DFT results

* Sn4AsP3 (space group #147): r2SCAN+rVV10 shear modulus G 20 GPa, modulus of elasticity 47 GPa
* Nb3SI7 (space group #12): r2SCAN+D4 ΔE_f -0.78 eV atom⁻¹
* TlSbPo2 (space group #194): HSE06 hybrid DFT computed band gap 0.00 eV
* Sn2As3P (space group Imm2): r2SCAN meta-GGA bulk modulus B_0 25 GPa
* Y3Ge7 (space group #12): r2SCAN meta-GGA total DOS at the Fermi energy 0.266 per eV per atom
* Tl2SrTe2 (space group #129): HSE06 hybrid DFT hole Fermi surface complexity factor (HSE06) 11.3, HSE06 hole effective mass along the lightest direction 0.19 m0, HSE06-calculated hole mass m_h along the highest-mass direction 36.58 m0, smallest HSE06 direct gap between the top two valence bands near the band edge 0.00 eV, assured N_v*K* for holes (HSE06) 11.3, assured HSE06 hole DOS effective mass 1.44 m0
* Cs2SrVO4 (space group P21/m): r2SCAN+U total magnetic moment per atom 0.00 μB/atom
* YCo3O6 (space group P21/c): r2SCAN meta-GGA total magnetic moment per atom 0.00 μB/atom
* HfBeSi (space group P63/mmc): phonons alone in r2SCAN, at 300 K electron MFP at 300 K from r²SCAN 33.4 nm
* Mg2HfB6 (space group P6/mmm): isotropic Eliashberg theory in r2SCAN r2SCAN superconducting transition temperature from isotropic Eliashberg theory 1.4 K
* Al2WO6 (space group P42/mnm): DD-r2SCANH with spin-orbit coupling difference between the lowest direct and fundamental band gaps (E_dir − E_g) in DD-r2SCANH 0.00 eV
* BiO2F (space group #123): r2SCAN meta-GGA shear modulus G 50 GPa, modulus of elasticity 124 GPa
* Sc2HfS4 (space group C2/m): r2SCAN+rVV10 ΔE_f -2.06 eV atom⁻¹
* K3NaMg2Si2O8 (space group #29): r2SCAN+rVV10 ρ 2.82 g/cm3, decomposition energy ΔE_d (compound minus competing phases) 5 meV atom⁻¹, E_coh 5.20 eV atom⁻¹
* In5Mo2S4 (space group #166): r2SCAN meta-GGA ΔE_f -0.51 eV atom⁻¹
* PbP (space group #225): r2SCAN meta-GGA V/N 24.0 Å3/atom